NiIn₆Bi₂(101̄0) (No. 189), 20.6 Å thick; r²SCAN+rVV10; work function φ 4.25 eV
Sr3Pd2Sn3 (C2/m), (010) surface, 11.7 Å film; PBEsol; work function φ 3.64 eV
VPd₁₁(010) (No. 65), 11.6 Å thick; PBEsol; work function φ 5.07 eV
Zr₂TaGe₆(001) (No. 21), 6.9 Å thick; PBEsol; work function φ 3.82 eV
Sc₂RhGa₃(101̄0) (No. 194), 13.6 Å thick; HSE06; work function φ 3.50 eV
Y₂PtIn(110) (No. 123), 7.5 Å thick; PBEsol; work function φ 3.56 eV
LaAuN(100) (No. 129), 5.5 Å thick; PBEsol; work function φ 3.05 eV
NiAu₈(001) (No. 139), 8.0 Å thick; r²SCAN; work function φ 5.02 eV
half-Heusler NiMnSb(110), 6.2 Å thick; LDA; work function φ 4.49 eV
CoAgAl₂(101̄0) (No. 164), 9.8 Å thick; GAM; work function φ 4.17 eV
La2SnO (P4/nmm), (001) surface, 9.2 Å film; r²SCAN (remark: doubtful); work function φ 3.25 eV
Ag₃CuIn(100) (No. 62), 13.9 Å thick; PBEsol; work function φ 4.36 eV
Hf₃TaSe₈, Vac_{Se}⁰ (site 1 of 4) in a sheet, calculated in a cell of 36 atoms; PBEsol (remark: doubtful); work function φ 4.98 eV
Sc4Rh2CoPd (R-3m), (10-10) surface, 6.5 Å film; r²SCAN; work function φ 3.32 eV
Ti₂GaC MAX phase(101̄0) (No. 194), 10.5 Å thick; HSEsol; work function φ 3.73 eV
Fe₅Ni(010) (No. 12), 7.3 Å thick; PBEsol (remark: not the ground state); work function φ 4.03 eV
NbW₂S₄Te₂ (No. 8), ultrathin sheet, thickness of 2 layers; HSEsol; work function φ 5.64 eV
Ti₂NbSn(001) (No. 63), 9.4 Å thick; r²SCAN; work function φ 4.33 eV
CaCuSn(101̄0) (No. 189), 19.1 Å thick; r²SCAN+D3(BJ); work function φ 3.03 eV
MgPd₂Cu, (110) surface slab, thickness ~11 Å, Al replacing the outermost Cu atoms; HSE06; work function φ 4.27 eV
Mo₂GaB(112̄0) (No. 194), 4.6 Å thick; r²SCAN; work function φ 4.00 eV
MgHfZn₂(110) (No. 225), 4.6 Å thick; r²SCAN+SOC; work function φ 3.87 eV
FePt₄Pd, (101) surface slab, thickness ~11 Å, Au replacing the outermost Pt atoms; HSE06 (remark: doubtful); work function φ 5.03 eV
LaIr₂In₂(100) (No. 139), 8.6 Å thick; HSEsol+SOC; work function φ 4.07 eV
V₄Ru₄Ir₅(100) (No. 87), 9.7 Å thick; HSE06; work function φ 4.59 eV
CoIn5 (I4/mcm), (100) surface, 10.4 Å film; WC; work function φ 3.88 eV
fcc Zr(110), 7.9 Å thick; PBEsol+SOC; work function φ 3.31 eV; vs experiment: Zr (α, P63/mmc): work function = 4.05 eV
LaPt₂Ge(100) (No. 63), 10.2 Å thick; PBEsol; work function φ 3.68 eV
RhCo4Ga5 (P4/mmm), (110) surface, 6.1 Å film; r²SCAN (remark: doubtful: the cell isn't fully relaxed); work function φ 4.81 eV
Mg₃Y₃PtSi₂(101̄0) (No. 189), 6.2 Å thick; PBEsol; work function φ 3.07 eV
Ta₂Sn(001) (No. 139), 9.0 Å thick; PBEsol; work function φ 4.13 eV
BaAg₂Ge₂, (100) surface slab, thickness ~9 Å, Cd replacing the outermost Ag atoms; r²SCAN; work function φ 3.55 eV